Crystal & System & Functional & Remark & Arrhenius activation energy of desorption of the gaseous product (250 °C) [eV] & Log10 of the rate constant of desorption of the gaseous product in s⁻¹ (250 °C) \\
\hline
a-HfO$_2$ surface covered with fluorine at 6.7 atoms/nm² & reaction F* + MoOCl4 → Cl* + MoOFCl3, supercell area 1.19 nm², p$_{gas}$ = 10 Pa & transition-state theory on HSE06-D3(BJ)//r2SCAN+rVV10 & not checked against measurements; one patch of a glass that a learned potential made; the slab has a lower form; with estimated vibrations & 1.61 & 2.9 \\